We ran HSE06@PBE on Al₈Se₅S₃ (No. 156) and found that its theoretical lowest direct band-gap energy E_dir is 3.103 eV. We ran r²SCAN on CsGeBrI₂ (No. 123) and found that its C33 is 47.32 GPa, its C44 is 11.59 GPa, its polycrystalline Poisson's ratio ν (Hill average) is 0.244, its polycrystalline longitudinal sound velocity is 2.951 km s⁻¹, its aggregate shear-wave velocity VS is 1.716 km s⁻¹ and its Debye temperature from elastic wave velocities is 166.4 K.